matlockite PbFCl by PBEsol → elastic modulus C33 70.69 GPa, elastic modulus C44 20.66 GPa, ν_VRH 0.336, polycrystalline longitudinal sound velocity 3.423 km/s, S-wave velocity of the polycrystalline material 1.701 km/s, Debye temperature from elastic constants 210.2 K
NbSiC2 (P63mc) by PBEsol → elastic modulus C33 394.4 GPa, elastic modulus C44 42.23 GPa, ν_VRH 0.321, polycrystalline longitudinal sound velocity 7.895 km/s, S-wave velocity of the polycrystalline material 4.053 km/s, Debye temperature from elastic constants 587.9 K
delafossite InCuO2 by PBE → elastic modulus C33 302.6 GPa, elastic modulus C44 18.23 GPa, ν_VRH 0.364, polycrystalline longitudinal sound velocity 5.237 km/s, S-wave velocity of the polycrystalline material 2.423 km/s, Debye temperature from elastic constants 334.9 K
ordered In0.5Al0.5P0.5Sb0.5 (P3m1) by PBEsol → elastic modulus C33 119.2 GPa, elastic modulus C44 21.54 GPa, ν_VRH 0.302, empirical Vickers hardness estimate 3.871 GPa, polycrystalline longitudinal sound velocity 4.459 km/s, S-wave velocity of the polycrystalline material 2.376 km/s